monoclinic Pb2As3O6Br (space group P2_1/m, No. 11) was studied in r²SCAN, where its elastic constant (C46) equals -2.1 GPa.
hexagonal Er2Ni12As7 (erbium nickel arsenide) (space group P-6, No. 174) was studied in r²SCAN, where its states at the Fermi level equals 0.52 per eV per atom.
Fr3Sb (space group Fm-3m) was studied in HSE, where its calculated least direct gap equals 1.11 eV, its calculated band gap with spin-orbit coupling equals 0.59 eV and its calculated least direct gap with spin-orbit coupling equals 0.88 eV.
monoclinic Cs2SrCd2O4 (cesium strontium cadmium oxide) (space group C2/m, No. 12) was studied in r²SCAN, where its quadrupole coupling size (Sr) equals 47.8 MHz, its highest NQR line (Sr) equals 7.86 MHz, its field gradient Vzz (Cd) equals -20.1 ×10²¹ V/m² and its field gradient's asymmetry (Cd) equals 0.51.
orthorhombic La2IrPdGe4 (lanthanum iridium palladium germanide) (space group Amm2, No. 38) was studied in r²SCAN, where its shear modulus equals 42.4 GPa, its Young's modulus equals 112 GPa, its Poisson ratio equals 0.32, its density equals 8.57 g/cm³, its hydrostatic bulk modulus equals 104 GPa and its universal anisotropy index equals 0.19.
monoclinic Tl3Tb2HoSe6 (thallium terbium holmium selenide) (space group C2/m, No. 12) was studied in r2SCAN+rVV10, where its electron mass (along a) equals 0.51 m_e, its electron mass (along b) equals 0.51 m_e and its electron mass (normal to the ab plane) equals 3.8 m_e.
triclinic Au5In2Ge (gold indium germanide) (space group P1, No. 1) was studied in r²SCAN, where its colour CIELAB (L*) equals 90, its colour CIELAB (a*) equals 0.00, its colour CIELAB (b*) equals 4 and its colour CIELAB (C*) equals 4.
Tl3La2YS6 (space group C2/m) was studied in r2SCAN+rVV10 shifted to the HSE06 gap, where its calculated onset above band gap equals 0.89 eV, its onset of direct absorption at 10 per μm equals 3.85 eV, its direct absorption at 589 nm equals 0.00 per μm and its efficiency of an ideal solar cell 0.5 μm thick by direct absorption equals 1.9 %.
orthorhombic Sr3SiP4 (space group Pnma, No. 62) was studied in r²SCAN, where its volume equals 24.6 Å³ per atom.
Within r²SCAN, Sr3Zn11 (space group Immm) is found to have a nearest neighbours (Zn–Zn) of 2.61 Å and a nearest neighbours (Sr–Zn) of 3.15 Å.
Within r2SCAN+rVV10, LiTlO (space group R-3m) is found to have a nearest neighbours (Li–O) of 1.96 Å and a nearest neighbours (Tl–O) of 2.53 Å.
orthorhombic intermetallic Fe3Rh3Pt2 (space group Pmmm, No. 47) was studied in r²SCAN, where its bulk modulus equals 228 GPa.